Calculated properties

We ran r²SCAN+rVV10 on an orthorhombic Ir3Si4 (100)/fcc Cu (100) stack, lattice match 3 and found that its work of separation is 3.12 J/m², its shortest distance across is 2.16 Å and its contact potential is -0.00487 eV. We ran r²SCAN+rVV10 with HSE06 band edges on Ta (110) on Ti-terminated CaTiO3 (010) and found that its electron barrier is 0.280 eV. When a fcc Pd (111)/β-Lu2Si2O7 (010) stack, lattice match 3 is calculated with r²SCAN+rVV10, the shortest distance across is 2.20 Å and the interface dipole is 1.72 eV. When La3BiO6 (space group P21/m) is calculated with r2SCAN, the shear modulus is 35 GPa and the Young's modulus is 94 GPa. We ran r2SCAN on TiCuGeAs (space group P4/nmm) and found that its computed band gap is 0.00 eV. When Pm-3m YZn(111) on R-3m B(10-11) is calculated with r²SCAN+rVV10, the shortest distance across is 2.45 Å and the interface dipole is -1.61 eV. We ran r²SCAN+rVV10 with HSE06 band edges on Fm-3m Ag(111) on I41/a BaAu2O4(110) (remark: this method failed a lab check: a barrier's change between two metals on one substrate) and found that its electron barrier is 1.34 eV and its hole barrier is 1.67 eV. We ran r2SCAN on monoclinic ScHf5N6 (space group C2/m, no. 12) and found that its density is 12.28 g/cm³, its energy above competing phases is 13 meV/atom, its cohesive energy is 7.40 eV/atom and its states at Fermi level is 0.28 per eV per atom. We ran r²SCAN+rVV10 on K (110) on HfC (001) and found that its work of separation is 0.680 J/m², its work of adhesion (at most twice the metal's surface energy) is 0.265 J/m², its contact angle is 0 degrees and its spacing is 2.95 Å. When a tetragonal BiOF (001)/cubic BeS (110) stack is calculated with r²SCAN+rVV10, the work of separation is 0.670 J/m², the shortest distance across is 1.58 Å and the interface dipole is -2.01 eV. We ran r2SCAN on monoclinic ZrO2 (space group P21/c) and found that its energy of formation is -3.74 eV/atom. In experiments on it, the formation enthalpy is -1097.5 kJ/mol (baddeleyite, 298.15 K). When an orthorhombic Ge2ON2 (110)/cubic GaAs (110) junction is calculated with r²SCAN+rVV10 with HSE06 band edges, the valence offset (film less substrate) is -2.72 eV and the conduction offset (film less substrate) is 0.430 eV. We ran an estimate of the branch point (r²SCAN) on trigonal MgZn4Se5 (space group P3m1, no. 156) and found that its height of the branch point above the valence-band top is 1.31 eV. We ran r²SCAN+rVV10 on a hexagonal LiPd (0001)/body-centered tetragonal In (101) stack and found that its work of separation is 2.26 J/m², its shortest distance across is 2.61 Å and its contact potential is 1.29 eV. When tetragonal Ga2GeSe (space group I-42d, no. 122) is calculated with r²SCAN+rVV10, the bulk modulus is 62 GPa. When the SrZrO3/BaSnO3 heterojunction grown on SrZrO3(001) is calculated with a dielectric-dependent hybrid+SOC, the hole barrier from the first layer into the second is 0.0235 eV, the computed first layer's gap is 5.93 eV and the computed second layer's gap is 3.14 eV. We ran r²SCAN+rVV10 on orthorhombic InGa2N3 (space group Cmc21, no. 36) and found that its net moment is 0.00 μB/atom. We ran r²SCAN with HSE06 band edges on ZnS (110) with an Er3Si5 overlayer (remark: this method failed a lab check: a barrier's change between two contacts on one III–V crystal; this method failed a lab check: a barrier's change between two nitrides or other such compounds on Si or Ge; 4f levels left out) and found that its electron barrier is 1.15 eV and its hole barrier is 2.21 eV. When Pnma LaYO3(001) on R-3m KPrS2(10-14) is calculated with r²SCAN+rVV10, the work of separation is 0.891 J/m², the shortest distance across is 2.25 Å and the interface dipole is -0.253 eV. We ran r²SCAN+rVV10 with HSE06 band edges on Fddd TiGe2(010) on P63/mmc Al5C3N(0001) (remark: this method failed a lab check: a barrier's change between two metals on one substrate) and found that its electron barrier is 1.07 eV and its hole barrier is 1.23 eV. We ran r2SCAN on a Sr3Ir/a-HfO2 stack (remark: a learned potential made the glass; this method failed a lab check: effective work function on HfO₂) and found that its effective work function is 3.26 eV. When an orthorhombic LaYO3 (001)/cubic InAs (110) junction is calculated with r²SCAN+rVV10 with HSE06 band edges, the valence offset (film less substrate) is -2.15 eV and the conduction offset (film less substrate) is 3.92 eV. When Fm-3m Al(110) on R-3m RbNdSe2(10-14) is calculated with r²SCAN+rVV10 (remark: this method failed a lab check: work of separation), the work of separation is 0.564 J/m². We ran r2SCAN on monoclinic TiW4 (space group C2/m, no. 12) (remark: the magnetic order is undecided) and found that its largest atomic moment is 0.20 μB, its magnetisation is 0.00 T, its size of the spin polarisation at Fermi level is 0.00 % and its lead of parallel spins over the best other order is -3 meV per magnetic atom.